First-principles data

Task: estimate the CCSD(T)//ωB97X-D3(BJ) result for the gas-phase dissociative electron attachment e⁻ + SiHMeCl2 → SiHCl2 + CH3⁻ (remark: not checked against measurements).
Answer: thermodynamic threshold (T = 0 K) 3.91 eV

Task: estimate the r2SCAN-D4//ωB97X-D3(BJ) result for the gas-phase electron-impact dissociative ionization Co(SiH₃)(CO) + e⁻ → SiH₃⁺ + Co(CO) + 2e⁻ (remark: not checked against measurements).
Answer: thermodynamic threshold (T = 0 K) 10.87 eV

Q: What does r2SCAN-D4//ωB97X-D3(BJ) give for the gas-phase dissociative electron attachment e⁻ + GeMe2(OH)2 → GeMe(OH)2⁻ + CH3 (remark: not checked against measurements)?
A: The thermodynamic threshold (T = 0 K) is 1.40 eV.

Task: estimate the CCSD(T)//ωB97X-D3(BJ) result for the gas-phase dissociative ionization e⁻ + AlMe(OMe) → AlMe⁺ + OCH3 + 2 e⁻ (remark: not checked against measurements).
Answer: thermodynamic threshold (T = 0 K) 11.23 eV

Task: estimate the ωB97M-V//ωB97X-D3(BJ) result for the gas-phase dissociative ionization e⁻ + ZnCp → Zn + Cp⁺ + 2 e⁻ (remark: not checked against measurements; unsure, as CCSD(T) disagrees).
Answer: thermodynamic threshold (T = 0 K) 8.97 eV

Task: estimate the CCSD(T)//ωB97X-D3(BJ) result for the gas-phase ion-pair formation e⁻ + HfCl3Br → HfCl2Br⁺ + Cl⁻ + e⁻ (remark: not checked against measurements).
Answer: thermodynamic threshold (T = 0 K) 9.40 eV

Task: estimate the B2GP-PLYP-D3(BJ)//ωB97X-D3(BJ) result for the gas-phase dissociative ionization e⁻ + HfCl3(OSiMe3) → HfCl2(OSiMe3) + Cl⁺ + 2 e⁻ (remark: not checked against measurements).
Answer: thermodynamic threshold (T = 0 K) 18.24 eV

Task: estimate the r2SCAN-D4//ωB97X-D3(BJ) result for the gas-phase ion-pair dissociation e⁻ + MoOF₄ → MoF₄⁺ + O⁻ + e⁻ (remark: not checked against measurements).
Answer: thermodynamic threshold (T = 0 K) 14.01 eV

Task: estimate the B2GP-PLYP-D3(BJ)//ωB97X-D3(BJ) result for the gas-phase ion-pair formation e⁻ + AlCl(NH2) → Al(NH2)⁺ + Cl⁻ + e⁻ (remark: not checked against measurements).
Answer: thermodynamic threshold (T = 0 K) 8.15 eV

Task: estimate the ωB97M-V//ωB97X-D3(BJ) result for the gas-phase ion-pair dissociation e⁻ + HO₂ → O₂⁺ + H⁻ + e⁻ (parent molecule: hydroperoxyl radical) (remark: not checked against measurements).
Answer: thermodynamic threshold (T = 0 K) 13.52 eV

Task: estimate the B2GP-PLYP-D3(BJ)//ωB97X-D3(BJ) result for the gas-phase electron–ReBr₄ collision process yielding the ReBr₃⁺ fragment ion, a neutral Br atom and 2 free electrons (remark: not checked against measurements).
Answer: thermodynamic threshold (T = 0 K) 10.72 eV

Q: What does ωB97M-V//ωB97X-D3(BJ) give for the gas-phase ion-pair dissociation e⁻ + MoO₂(OH)₂ → MoO(OH)₂⁺ + O⁻ + e⁻ (remark: not checked against measurements)?
A: The thermodynamic threshold (T = 0 K) is 12.82 eV.

Q: What does CCSD(T)//ωB97X-D3(BJ) give for the gas-phase ion-pair formation e⁻ + SiF2(NEt2) → SiF2⁻ + NEt2⁺ (rearranged) + e⁻ (remark: not checked against measurements)?
A: The thermodynamic threshold (T = 0 K) is 6.89 eV.

Task: estimate the CCSD(T)//ωB97X-D3(BJ) result for the dissociative attachment process e + RuOI₂ → O⁻ + RuI₂ in the gas phase (remark: not checked against measurements; some of this molecule's thresholds have a large triples correction; a ground state's spin is unsure).
Answer: thermodynamic threshold (T = 0 K) 3.25 eV

Q: What does PBE0-D3(BJ)//ωB97X-D3(BJ) give for the gas-phase dissociative electron attachment e⁻ + HfCp2Me2 → HfCp2Me + CH3⁻ (remark: not checked against measurements)?
A: The thermodynamic threshold (T = 0 K) is 2.87 eV.

Q: What does B2GP-PLYP-D3(BJ)//ωB97X-D3(BJ) give for the gas-phase reaction e + HNiPr₂ → NiPr₂⁺ + H + 2e with rearrangement of the fragment ion (parent molecule: diisopropylamine) (remark: this method's mean absolute error is over its lab check's limit)?
A: The thermodynamic threshold (T = 0 K) is 8.95 eV.

Task: estimate the ωB97M-V//ωB97X-D3(BJ) result for the gas-phase dissociative electron attachment e⁻ + BCl3(NCMe) → BCl3⁻ + MeCN (NCMe: acetonitrile) (remark: not checked against measurements).
Answer: thermodynamic threshold (T = 0 K) -0.10 eV

Q: What does B2GP-PLYP-D3(BJ)//ωB97X-D3(BJ) give for the gas-phase dissociative ionization e⁻ + Ta(NEt)H3 → TaH3 + NEt⁺ (rearranged) + 2 e⁻ (remark: not checked against measurements)?
A: The thermodynamic threshold (T = 0 K) is 13.78 eV.

Q: What does ωB97M-V//ωB97X-D3(BJ) give for the gas-phase ion-pair formation e⁻ + 1-C6H12 → CH3CH2CHCH2CHCH2⁺ + H⁻ + e⁻ (parent molecule: 1-hexene) (remark: not checked against measurements)?
A: The thermodynamic threshold (T = 0 K) is 10.06 eV.

Q: What does PBE0-D3(BJ)//ωB97X-D3(BJ) give for the gas-phase DEA pathway from GeH(SiH₃) to the fragment anion SiH₃⁻ and its neutral counterpart GeH (remark: not checked against measurements)?
A: The thermodynamic threshold (T = 0 K) is 1.09 eV.

Q: What does PBE0-D3(BJ)//ωB97X-D3(BJ) give for the gas-phase dissociative ionization e⁻ + CF3CF2CH3 → CH3CFCF3⁺ + F + 2 e⁻ (parent molecule: 1,1,1,2,2-pentafluoropropane)?
A: The thermodynamic threshold (T = 0 K) is 13.45 eV.

Q: What does B2GP-PLYP-D3(BJ)//ωB97X-D3(BJ) give for the gas-phase ion-pair dissociation e⁻ + CFClI₂ → CFI₂⁺ + Cl⁻ + e⁻ (remark: not checked against measurements)?
A: The thermodynamic threshold (T = 0 K) is 7.14 eV.

Q: What does ωB97M-V//ωB97X-D3(BJ) give for the gas-phase dissociative electron attachment e⁻ + SiF2(SH) → SiF2 + SH⁻ (remark: not checked against measurements)?
A: The thermodynamic threshold (T = 0 K) is -0.67 eV.

Task: estimate the B2GP-PLYP-D3(BJ)//ωB97X-D3(BJ) result for the gas-phase dissociative ionization e⁻ + IrCp(C2H4) → IrCp⁺ + C2H4 + 2 e⁻ (remark: not checked against measurements).
Answer: thermodynamic threshold (T = 0 K) 9.48 eV